optB88-vdW//r2SCAN+rVV10 predicts that the reaction [C7H7N]H* + Hf(NMe2)4 → [C7H7N]Hf(NMe2)3* + HNMe2 (Hf(NMe2)4 = tetrakis(dimethylamido)hafnium) at a full inhibitor layer of p-toluidine (bound by toluidine → C7H8N* + ½ H2; 1.9 per nm²) on clean (0001) facet of Ru (1.57 nm² of surface per supercell) (remark: not checked against measurements) has a transition-state level, with the zero of energy at the separated reactants of -0.04 eV, a reaction barrier from the adsorbed state of 0.97 eV, an energy change of reaction from isolated reactants to adsorbed products of -0.61 eV and a ΔEr for non-interacting reactants going to non-interacting products of -0.52 eV.